r²SCAN + spin-orbit coupling gives holes in AlGeSe (R3̄m) (remark: The undoped crystal's own electrons and holes change the coefficient by 10 μV/K or more up to 10¹⁸ per cm³ at 900 K, and the second set's often at heavier doping and lower temperature too. Those values hang on the gap, and on giving electrons and holes the same relaxation time. r2SCAN usually makes a gap too narrow. HSE06 gives these bands a gap of 1.27 eV) a Seebeck coefficient at 300 K (doping 1e+18 per cm³) of 400 μV/K, a Seebeck coefficient at 300 K (doping 1e+19 per cm³) of 206 μV/K, a Seebeck coefficient at 300 K (doping 1e+20 per cm³) of 65 μV/K and a Seebeck coefficient at 300 K (doping 1e+21 per cm³) of 18 μV/K.